Computed values

A surface Hf atom (bonded to 6 O, and to O of the adsorbate; 1.6 Å below the adsorbate-free surface's top heavy atom; one of 2 alike) beside the adsorbed product of the step O-Ti(OiPr)3* + H2O → O-Ti(OH)(OiPr)2* + iPrOH (earlier: Ti(OiPr)4 binds at O-H and loses OiPr as iPrOH) on HfO₂(1̄11) (monoclinic, hydroxylated, 2.3 terminal OH nm⁻² + 2.3 bridging OH nm⁻²) (adsorbed at a surface density of 0.76 × 10¹⁴ per cm²) was studied in r2SCAN on r2SCAN+rVV10 geometries (remark: the product may have lower forms), where its Hf Bader charge (ground state) equals 2.68 e, its Bader charge of Hf with the core hole (hole charge included) equals 2.84 e and its range of initial-state Hf 4f7/2 core-level shifts among like atoms (max − min) equals 0.06 eV.